Computed values

At the r2SCAN ΔSCF level, a Ta_Al center in sapphire (Al2O3) (charge +2, atom: Al with 6 O at 1.81 to 2.07 Å, 2.8 Å from the defect) (remark: such values missed their lab check, which had only other elements) shows a core-level Al 2p binding-energy shift (relative to the perfect crystal) of 1.09 eV, an initial-state part of the Al 2p shift (relative to the perfect crystal) of 1.12 eV and a final-state (screening) part of the Al 2p shift (relative to the perfect crystal) of -0.03 eV.
According to r2SCAN+rVV10, a polar Pca2_1 Hf0.5Zr0.5O2(111) slab between the (0001) faces of two ruthenium electrodes shorted together (6 cation planes thick, ordered alloy, hcp Ru strained to fit the film, abrupt single-domain model, polarization counted from cubic fluorite, with W in place of all the outermost cations and 1 O added for each outermost cation at its top interface, polarized away from the top interface) (remark: not checked against measurements; the film became distorted at an interface) has a shift of the top interface's electron barrier from the stoichiometric interface's of -0.05 eV.
At the RPBE level, Mo self-diffusion along the Σ13 (431)[-111] symmetric tilt grain boundary in bcc Mo (remark: the same calculation in r2SCAN missed its lab check) shows a formation energy of the Mo vacancy of 1.64 eV and a formation energy of the Mo self-interstitial of 2.07 eV.
At the HSE06-D3(BJ)//r2SCAN+rVV10 level, the reaction O-H* + MoCl5 → O-MoCl4* + HCl at a full inhibitor layer of aniline (bound by aniline + OH* → C6H6N* + H2O; 2.7 per nm²), less one molecule per cell, on amorphous MoO3 with 4.1 OH per nm² (a model of molybdenum's native oxide) (1.46 nm² cell) (remark: not checked against measurements; one patch of a glass that a learned potential made; the separated products may be too high) shows a reaction energy (from the separated reactants to the separated products) of -1.20 eV.
According to optB88-vdW//rev-vdW-DF2, the reaction 6 Al(N(CH3)2)3(g) + 1/2 [ScI3]2(g) → Al3Sc(s) + 3 AlI(g) + 18 CH3NCH2(g) + 9 H2(g) (remark: this method missed its lab check, putting depositions too far uphill) has an electronic reaction energy of 31.29 eV, a reaction free energy with each gas at 1 bar (200 °C) of 11.05 eV, a reaction free energy with each gas at 1 bar (300 °C) of 7.53 eV and a reaction free energy with each gas at 1 bar (400 °C) of 3.98 eV.
According to r2SCAN-D4/SMD//B3LYP-D4, the Si–N bond-breaking reaction between OH⁻ and a cluster mimicking silicon nitride (Si(NH2)3-N(SiH3)2) under aqueous conditions (3 further explicit waters, etchant at 1 mol/L, associative path) (remark: this method missed its lab check; the change with temperature is unreliable; ωB97M-V's Si-N barriers are far below those from measured etch rates) has a log10 of the Eyring rate per bond in s⁻¹ (80 °C, 1 mol/L of etchant) of 2.6.
At the PBE0-D3(BJ) level, the gas-phase reaction AlH(N(CH3)2)2 → Al(N(CH3)2)2 + H (remark: not checked against measurements) shows a reaction enthalpy at 298 K of 345.1 kJ/mol and a reaction entropy at 298 K and 1 bar of 117 J/(mol K).
At the r2SCAN with semicore states level, an O atom (bonded to 1 In and 2 Ga at 1.84 to 2.14 Å) in amorphous InGaZnO4 quenched at 270 K/ps (defect-free, quenched sample 2) (remark: such values missed their lab check; a learned potential made the glass) shows a quadrupole coupling C_Q of ¹⁷O of 5.02 MHz.
At the optB88-vdW on rev-vdW-DF2 geometries level, an ordered monolayer of the phosphonic acid C6H7O3P (R-PO(OH)2 → RPO3H* + ½ H2, R = phenyl) on pristine Cu(111) (4.55 molecules per nm², 2 per cell) (remark: not checked against measurements) shows a reaction energy per molecule (from the uncoated surface and the gas, negative if favourable) of -1.92 eV.
At the LC-ωPBE-D3(BJ)/SMD//B3LYP-D4 level, the aqueous HF + HCl etch step that breaks the Ge-Si bond of the SiGe model cluster Ge(SiH3)(OH)2-SiH3 (3 further explicit waters, etchant at 1 mol/L, its parts already together, an alternative to the lowest path found, direct path with no adduct) (remark: this method missed its lab check; ωB97M-V's barriers for Ge and SiGe are far above those from measured etch rates) shows a Gibbs energy barrier at 25 °C (largest rise from the reactants or any minimum reached first) of 166.8 kJ/mol.
According to HSE06 on r2SCAN geometries, a metal with a share of the trapped electrons at an O vacancy (charge 0) in amorphous In-Ga-Zn oxide (In:Ga:Zn = 10:1:1) (remark: such values missed their lab check, which had only other elements; a learned potential made the glass; most sites may ionize in a larger cell; some sites include a lasting rearrangement of the glass) has a size of the quadrupole coupling C_Q of ¹¹⁵In (mean over the 9 sites where it's bonded to 5 O) of 169 MHz.
According to rev-vdW-DF2, the formation of AlI* and N(CH3)2* from Al(N(CH3)2)I* on the Al-terminated (110) facet of γ-phase TiAl (remark: this method missed its lab check) has an activation barrier from the adsorbed reactant of 0.94 eV.
At the harmonic transition-state theory on RPBE//rev-vdW-DF2 level, CHNH2* → NH2* + CH* on Al-terminated RuAl(100) shows a log10 of the forward rate constant in s⁻¹ (200 °C) of 7.7, a log10 of the forward rate constant in s⁻¹ (300 °C) of 8.8, a log10 of the forward rate constant in s⁻¹ (400 °C) of 9.5 and a log10 of the backward rate constant in s⁻¹ (300 °C, per site at unit coverages) of -0.4.
At the r2SCAN+rVV10 level, the reaction Si-O + H2O → Si-OH + H-O of one molecule with one Si-O bond in borophosphosilicate glass (Si28B6P4O75, B:P:Si = 3:2:14) (at one 1.66 Å bond picked for a low transition state, with the attacked Si bonded to 4 O, and the leaving O to 1 P and 1 Si at an angle of 123° to the bond) (remark: the glass is a bond-switching model; other bonds change too; the molecule splits at another bond first) shows a zero-point correction to the reaction energy (from the free gas and the empty glass) of 0.10 eV.
At the ωB97M-V//ωB97X-D3(BJ) level, the gas-phase dissociative ionization e⁻ + RhCp(C2H4)2 → Rh(C2H4)2⁺ + Cp + 2 e⁻ (remark: not checked against measurements; a ground state's spin is unsure) shows a thermochemical threshold energy at 0 K of 10.29 eV.
According to r2SCAN+rVV10, triethylaluminium adsorbed on a full inhibitor layer of aniline (bound by aniline → C6H6N* + ½ H2; 1.9 per nm²) on bare Ru(0001) surface (1.57 nm² cell) has a shortest distance from the molecule's Al to an inhibitor's N of 1.99 Å, a height of the precursor's Al above the undisturbed layer's top heavy atom of 1.6 Å and a net Bader charge of the adsorbed molecule of 0.03 e.
At the r2SCAN meta-GGA level, NbN (Fm-3m) (in shear on (001) along [110], other stresses relaxed) (remark: in r2SCAN the structure is unstable, or nearly so, even before it's strained) shows a distance between the Nb-N neighbours that the load stretches most (at 35% shear strain) of 2.355 Å, a distance between the Nb-N neighbours that the load stretches most (at 38.5% shear strain) of 2.391 Å, a distance between the Nb-N neighbours that the load stretches most (at 42% shear strain) of 2.431 Å, a distance between the Nb-N neighbours that the load stretches most (at 43.7% shear strain) of 2.455 Å and a distance between the Nb-N neighbours that the load stretches most (at 45.5% shear strain) of 2.479 Å.
According to r2SCAN meta-GGA, a v_O-H_i pair in cuprite (Cu2O) (charge +1, D2d but nearly Td symmetry) (remark: the H fills the vacancy) has a mean distance from H to 4 Cu neighbours (for the defect's H, 72-site cell, one k-point) of 1.629 Å and a net spin moment of 0 μB.
According to HSE06 ΔSCF on r2SCAN+rVV10 geometries, an N atom (bonded to 2 C) of gaseous N,N'-di-tert-butylacetamidine (HtBu-amd) (isolated molecule) has a core-level N 1s binding energy (from the vacuum level, calibrated to one measured line) of 402.58 eV and a core-level N 1s binding-energy shift (relative to N bonded to 3 H in gaseous NH3) of -2.94 eV.
According to PBEsol on HSE06 geometries, a Ge_Si-C_i pair in Si (charge +1, spin 1/2, about Cs symmetry, nucleus: Si with 4 Si at 2.29 to 2.36 Å, 3.39 Å from the atom with the most spin, mean of 2 alike) (remark: sensitive to the k-mesh) has a net spin on the atom (in its Voronoi cell) of 0.016 electrons.
According to r2SCAN ΔSCF, a Zr_Hf-v_O pair in monoclinic HfO2 (P21/c) (charge +2, on the O site with 3 Hf at 2.04 to 2.14 Å, atom: Hf with 6 O at 2.02 to 2.15 Å, 2.3 Å from the defect) (remark: such values missed their lab check, which had only other elements; the frozen core may make Hf's shifts 10 to 20% too large) has a core-level Hf 4f binding-energy shift (relative to the perfect crystal) of 0.55 eV, an initial-state part of the Hf 4f shift (relative to the perfect crystal) of 0.52 eV and a final-state (screening) part of the Hf 4f shift (relative to the perfect crystal) of 0.03 eV.
According to HSE06 + Boltzmann transport with a constant mean free path, ScRhSi2 (Pnma) (r2SCAN structure, axes b < a < c) (remark: the same calculation in r2SCAN missed its lab check; may not be converged; so anisotropic that a polycrystal's value can lie far from the mean) has an ordinary weak-field Hall coefficient at 295 K (negative if electron-like) (field along a) of -10.7 ×10⁻¹⁰ m³/C, an ordinary weak-field Hall coefficient at 295 K (negative if electron-like) (field along b) of -4.32 ×10⁻¹⁰ m³/C, an ordinary weak-field Hall coefficient at 295 K (negative if electron-like) (field along c) of 15.6 ×10⁻¹⁰ m³/C and an ordinary weak-field Hall coefficient at 295 K (negative if electron-like) (averaged over directions) of 0.172 ×10⁻¹⁰ m³/C.
At the PBEsol on rescaled r2SCAN geometries level, a free-standing 1.06 nm diameter [0001] nanowire of WC (P-6m2) (24 atoms per repeat, as W12C12) (remark: this method missed its lab check on elements' work functions) shows a work function of 5.13 eV.
At the PBEsol ΔSCF on r2SCAN+rVV10 geometries level, a C atom (in C7H15N2, which has no bond to the surface; bonded to 3 H and C; one of 2 alike) of reacted N,N'-dimethyl-2,4-pentanediimine (enamine) (turned into C7H15N2 (with H from the slab, with no bond to the surface)) on α-cristobalite SiO2(101) with 4.9 Q³ silanols/nm² (coverage 0.61 per nm²) (remark: not checked against measurements; other products may be lower) shows a core-level C 1s binding-energy shift (relative to C bonded to 3 H and C in gaseous Hnacnac, 1.50 Å from its heavy neighbour) of 0.41 eV.